Simulation summary

Calculations on Ru2IrGa4 (I4/mmm) with r2SCAN yield a states at Fermi level with spin-orbit coupling of 0.21 per eV per atom.
Calculations on FePt₂Cu (Pmmm) with r2SCAN yield a states at Fermi level with spin-orbit coupling of 0.49 per eV per atom and a cohesive energy with spin-orbit coupling of 4.99 eV/atom.
With r2SCAN, we obtain for SrMg₅Au₃ (Cmcm) a states at Fermi level with spin-orbit coupling of 0.43 per eV per atom.
With r2SCAN, we obtain for Sr₃Ni₂Ir₇ (R3̄m) a states at Fermi level with spin-orbit coupling of 0.92 per eV per atom.